Calculated properties

formula  system  functional  remark  minimum activation energy over directions, referenced to bulk diffusion [eV]  ΔQ + E_seg for the direction of lowest activation energy, with ΔQ = Qgb − Q_bulk [eV]
Ru diffusion along the coincidence interface of Cu(111) with Ti(0001)  matched at 4:3 surface cells, rotated by 30°, Ti strained by -0.6% and -0.6%  DFT-PBEsol  the same calculation in r2SCAN missed its lab check; an idealized interface; metastable, as the host can rebuild around the defect; the defect probably lies lower away from the interface  -0.97  -2.09
O diffusion along the coincidence interface of Mo(110) with Ru(0001)  matched at 15:16 surface cells, rotated by 24.7°, Ru strained by 3% and 0.9%  RPBE  the same calculation in r2SCAN missed its lab check; an idealized interface; the path in the bulk is nearly flat, and its top is unsure  0.68  -0.24
Ge diffusion along the Σ7 (21-30)[0001] symmetric tilt grain boundary in hcp Ru  -  DFT (r2SCAN)  this method missed its lab check; may depend on the cell's width  -2.18  -3.40